DFT results

With DFT-PBE, we obtain for rock-salt InN ((001) plane strained biaxially by -2.25%, remaining dimensions unchanged) a lowest optical phonon at the zone centre (negative if imaginary) of 225.7 cm⁻¹.
With PET-MAD-S 1.6 (machine-learned potential), we obtain for In₂BAlN₄ in Cm, no. 8 a lowest optical phonon at the zone centre (negative if imaginary) of -405.1 cm⁻¹.